DFT results

When ordered BaTe₀.₂₅S₀.₇₅ in Pm3̄m, cubic is calculated with PBEsol0 (remark: doubtful: it includes the strain energy of another functional's geometry), the energy of mixing from BaS and BaTe in the Fm-3m structure is 77.33 meV/atom.